According to PBEsol, Cs2HgSe2 [C2/m] ((001) in-plane biaxial strain of +2.4%) has a length of lattice vector a of 16.29 Å, a cell length b of 5.747 Å, a c of 4.642 Å, a mass density of 4.774 g cm⁻³, a mean nearest-neighbour distance of 2.942 Å and a minimum first-shell coordination distance d_min of Hg of 2.437 Å. At the PBEsol level, BaFeSeO6 [P312] (remark: doubtful: the gap is so narrow that the bands may be inverted) shows an electron band mass of 4.82 m₀. At the MACE-MPA-0 (machine-learned potential) level, PbCaSn2O6 [P4/mmm] shows an E_form of -1.87 eV atom⁻¹. At the HSE06 level, Ga4Al3As7 [R3] (at 2 GPa) shows an average volume per atom of 22.3 Å³ per atom. According to r²SCAN+rVV10, Nb3Mo3GaGe [R3] has an electronic DOS in a window of about ±0.2 eV centered on the Fermi energy of 0.587 states/eV per atom. At the LDA level, C6H4F4Cl2N2 [P-1] shows a calculated bandgap energy of 2.82 eV. At the HSE06 level, V4Al23 [P63/mmc] (remark: doubtful: it includes the strain energy of another functional's geometry) shows an E_form of -0.22 eV atom⁻¹. According to HSEsol, RbPbRhF6 [F-43m] (2 GPa) has a calculated minimum direct band gap of 4.032 eV.